Q: What does r2SCAN meta-GGA give for Sr2Zn2As3 (space group C2/m)?
A: The calculated E_g is 0.35 eV.

Task: estimate the r2SCAN meta-GGA result for Ba2Sr(PO4)2 (space group R-3m).
Answer: calculated E_g 6.12 eV